| compound | symmetry | observed | functional | G [GPa] | E [GPa] | Poisson coefficient | density ρ [g cm⁻³] | bulk modulus [GPa] | Ranganathan–Ostoja-Starzewski anisotropy index |
|---|---|---|---|---|---|---|---|---|---|
| In4YCa | #47 | - | r2SCAN | 29.9 | 75.6 | 0.26 | 6.29 | 52.2 | 0.43 |
| Ta4C2N | #166 | - | r2SCAN | 168 | 423 | 0.26 | 14.8 | 295 | 0.27 |
| Rh2La3B2P3 | #139 | - | r2SCAN | 47.3 | 124 | 0.31 | 6.26 | 108 | 2.3 |
| ZrH2P2O6 | #164 | - | r2SCAN+rVV10 | 27.9 | 69.4 | 0.24 | 3.08 | 23.5 | 7.9 |
| CuYSe2 | #12 | CuYSe2 (trigonal, P-3): density = 5.57 g/cm³ (X-ray) | r2SCAN | 28.5 | 73.2 | 0.28 | 5.56 | 55.0 | 0.61 |
| SnHgAg2Se2S2 | #42 | - | r2SCAN+rVV10 | 11.7 | 32.5 | 0.40 | 6.06 | 51.7 | 1.2 |
| CrRuZn | I4mm | - | r2SCAN | 86.9 | 223 | 0.28 | 9.02 | 170 | 2.1 |
| Ba2Ag4Zn3Al | P-4m2 | - | r2SCAN | 10.7 | 30.0 | 0.40 | 6.61 | 52.0 | 8.5 |
| CrTiSe4 | P2/m | - | r2SCAN+rVV10 | 15.7 | 41.1 | 0.31 | 5.29 | 31.4 | 4.8 |
| SrCaCu2F8 | I-4 | - | r2SCAN | 27.8 | 74.2 | 0.34 | 4.17 | 67.8 | 1.1 |
| AlMnNb6 | #200 | - | r2SCAN | 88.7 | 225 | 0.27 | 7.69 | 160 | 0.15 |
| RhZnCuO4 | #74 | - | r2SCAN | 60.0 | 163 | 0.36 | 6.63 | 188 | 0.36 |